[optB88-vdW] La2AgCu, (110)-cut slab, approximately 8 Å thick, with Li on the outermost Ag sites: near-Fermi-level density of states (DOS, window half-width ≈ 0.2 eV) = 1.169 states/eV per atom
[HSE06] MgY2Au [P4/mmm], (110) surface, 5.2 Å film: near-Fermi-level density of states (DOS, window half-width ≈ 0.2 eV) = 0.904 states/eV per atom
[GGA-PBEsol] Ti2RuNi2Al5 (101) [P4/mmm], slab thickness = 5.7 Å: near-Fermi-level density of states (DOS, window half-width ≈ 0.2 eV) = 0.770 states/eV per atom
[HSEsol] Ta5W4Ru, (110)-cut slab, approximately 9 Å thick, with Co on the outermost Ru sites: near-Fermi-level density of states (DOS, window half-width ≈ 0.2 eV) = 0.616 states/eV per atom
[r²SCAN+rVV10] Ti5C4O [Immm]: near-Fermi-level density of states (DOS, window half-width ≈ 0.2 eV) = 0.252 states/eV per atom
[GGA-PBEsol] ZrTiAg (110) [I4mm], slab thickness = 8.7 Å: near-Fermi-level density of states (DOS, window half-width ≈ 0.2 eV) = 1.364 states/eV per atom
[GGA-PBEsol] FeAl [Imma], (001) surface, 8.2 Å film: near-Fermi-level density of states (DOS, window half-width ≈ 0.2 eV) = 0.879 states/eV per atom, spin polarization P close to the Fermi level = -38.39 %, largest atomic spin magnetic moment = 2.113 μB
[HSE06] Hf4SnC2Se (11-20) [P-6m2], slab thickness = 6.7 Å: near-Fermi-level density of states (DOS, window half-width ≈ 0.2 eV) = 0.363 states/eV per atom